Computed values

formula	case	theory	remark	result
+3.0% biaxially strained clean GaN(10-10)	neutral Mg atom on Ga's site, 1.40 nm² cell	r2SCAN+rVV10	a carrier lies partly on the slab's underside	average Mg–host bond length in the topmost atomic layer 2.02 Å; mean Mg–host bond length with Mg one atomic layer below the topmost layer 2.05 Å; average bond distance ⟨r⟩ to the surrounding host atoms for Mg in the third atomic plane 2.09 Å; mean length of the Mg atom's bonds to the host (in the fourth atomic layer) 2.08 Å
hexagonal GaN	missing Ga atom neighboring an interstitial F atom, charge -1, spin 1/2, about C1 symmetry, nucleus: Ga with 4 N at 1.91 to 1.96 Å, 1.91 Å from the atom with the most spin	DD-PBE0 on HSE06 geometries	the isotropic part lacks core polarization	gallium-69 contact hyperfine constant -96.8 MHz; ⁶⁹Ga anisotropic hyperfine parameter b (A∥ = a + 2b) 0.98 MHz
HCOOH(a) → COOH(a) + H(a) on the Mo(110) surface with a preadsorbed oxygen density of 10.7 atoms/nm²	1.12 nm² cell	harmonic transition-state theory on r2SCAN+rVV10//rev-vdW-DF2	the same calculation in rev-vdW-DF2 missed its lab check on clean surfaces' barriers; the layer rearranges into a lower form than its reference; the layer has a lower arrangement that the search missed; the barrier may be far too high, as the path may not begin at the reactant's lowest pose; counts from the reactant's rearranged layer; the top may be too high, as its layer is in a higher form than the reactant's	log10 k_fwd (s⁻¹) at 200 °C 5.8; log10 k_fwd (s⁻¹) at 300 °C 7.0; log10 k_fwd (s⁻¹) at 400 °C 7.9; common logarithm of the rate constant of the back reaction in s⁻¹ per site, at 300 °C and unit coverages -0.5
gas-phase abstraction Si(CH3)3(N(CH3)2) + OH → Si(CH3)3(N(CH2)(CH3)) + H2O	-	r2SCAN-D4//ωB97X-D3(BJ)	-	reaction enthalpy ΔH_r (298 K) -117.8 kJ/mol
V_O defect in the interface region of a-HfO2 on a-SiO2	2.7 Å into the amorphous HfO2 from interface 1, total charge 0, reaction: the O vacancy + H2 → 2 H on its cations	HSE06	one path at one site in one model; an end point may not be fully relaxed; more than one step, with one saddle converged; not checked against measurements	transition-state energy relative to the isolated neutral site and gas-phase H2 1.63 eV
cubic In2O3	N atom occupying an O lattice site, neutral, 1 unpaired electron, 1e20 defects/cm³	r2SCAN + T-matrix and Boltzmann transport	this method missed its lab check; leaves out scattering by the defect's spin or reorientation	mean phonon relaxation rate due to defect scattering at 0.5 THz 0.016 ns⁻¹; mean phonon relaxation rate due to defect scattering at 1 THz 0.26 ns⁻¹; mean phonon relaxation rate due to defect scattering at 1.5 THz 1.4 ns⁻¹; mean phonon relaxation rate due to defect scattering at 2 THz 5.3 ns⁻¹; mean phonon relaxation rate due to defect scattering at 3 THz 18 ns⁻¹; mean phonon relaxation rate due to defect scattering at 4 THz 18 ns⁻¹
clean (0001) facet of Ru	reaction Ta(NtBu)(NMe2)3 → Ta(NtBu)(NMe2)2* + NMe2* (Ta(NtBu)(NMe2)3 = (tert-butylimido)tris(dimethylamido)tantalum), 1.01 nm² cell	RPBE//r2SCAN+rVV10	r2SCAN+rVV10 missed its lab check on barriers; crowded by its periodic images	surface reaction barrier starting from the adsorbed state 0.26 eV; transition-state energy relative to the separated reactants 1.02 eV
amorphous In-Ga-Zn oxide (In:Ga:Zn = 3:2:1)	O atom (bonded to 1 In and 2 Ga at 1.84 to 2.13 Å), defect-free, quenched sample 2	HSE06 on r2SCAN geometries	such values missed their lab check; a learned potential made the glass	¹⁷O quadrupolar coupling constant C_Q -4.78 MHz
gas-phase reaction Co(EtCp)2 + NH3 → Co(EtCp)(NH2) + EtCpH	-	r2SCAN-D4//PBE0-D3(BJ)	not checked against measurements; the saddle lies below the separated products; a ground state's spin is unsure; the products need a change of spin; the barrier from the reactants' complex may be much higher	Δ‡H (one step, 298 K, from separated reactants) 111.8 kJ/mol
a-InGaZnO4 at a low density of 5.53 g/cm³	Zn atom (bonded to 5 O at 1.92 to 2.30 Å), defect-free, quenched sample 5	LAK on r2SCAN geometries	such values missed their lab check; a learned potential made the glass	⁶⁷Zn quadrupolar coupling constant C_Q 16.8 MHz
AlN (11-20) surface, otherwise clean	reaction NH3(g) + H* → NH2* + H2(g) (exchange with a surface group; the molecule's H atom bonds to the surface group's H atom, and the rest of the molecule stays on the surface) at a surface Al atom, 1.07 nm² cell	transition-state theory on rev-vdW-DF2//r2SCAN+rVV10	not checked against measurements; a higher saddle may lie on the way; the barrier may be largely the molecule's release from another site	log₁₀ of the rate of crossing the barrier from the gas, per free site, in s⁻¹, at p = 1 Torr and T = 1100 °C 3.5; log₁₀ of the rate of crossing the barrier from the gas, per free site, in s⁻¹, at p = 1 Torr and T = 1350 °C 3.4; log₁₀ of the rate of crossing the barrier from the gas, per free site, in s⁻¹, at p = 1 Torr and T = 1600 °C 3.3; lg(k/s⁻¹), adsorbed state → TS, at 1100 °C 7.5; lg(k/s⁻¹), adsorbed state → TS, at 1350 °C 8.4; lg(k/s⁻¹), adsorbed state → TS, at 1600 °C 9.0
the gas-phase dissociative ionization e⁻ + SiCl2(PH3) → SiCl2⁺ + PH3 + 2 e⁻	-	ωB97M-V//ωB97X-D3(BJ)	not checked against measurements	minimum energy thermochemically required for the reaction at 0 K 9.88 eV
pyrrole adsorbed on TiN(111), with a full layer of O in the places of the next N	coverage 1.08 per nm², intact	r2SCAN+rVV10	an idealized termination; a bond of the surface opens	shortest C_ads–Ti_surf bond distance 2.34 Å; maximum change in C–C bond length upon adsorption 0.021 Å; largest Δr(C–N) upon adsorption -0.013 Å; largest Δr(N–H) upon adsorption 0.010 Å
V_O defect in the interface region of a-Al2O3 on a-InGaZn4O7	2.2 Å into the amorphous InGaZn4O7 from interface 1	TASK	one site in one model; the glass itself may hold the carrier; a lower structure may be missing; the same calculation in HSE06 missed its lab check	trap energy E_T − E_V for the +2/0 transition, with respect to the a-InGaZn4O7 valence band 0.90 eV
isolated neutral K–Re diatomic system	lowest electronic state found, classical scattering by the repulsive part of the potential, Re striking K at rest, by laboratory energy	scalar-relativistic r2SCAN	not checked against measurements	elastic stopping cross section at 576 eV 700 eV Å²; elastic stopping cross section at 1729 eV 1310 eV Å²; elastic stopping cross section at 5763 eV 2390 eV Å²; elastic stopping cross section at 17288 eV 3730 eV Å²
am-SiO2 with a surface concentration of 4.1 Si-CH3 moieties per nm²	C atom (in a molecule with no bond to the surface; bonded to 2 H, C and P) of intact adsorbed BuPO3H2, coverage 0.69 per nm²	HSE06 ΔSCF on r2SCAN+rVV10 geometries	not checked against measurements; one small patch, and a learned potential made the glass	core-level C 1s binding-energy shift (relative to C bonded to 2 H, C and P in gaseous BuPO3H2) -1.08 eV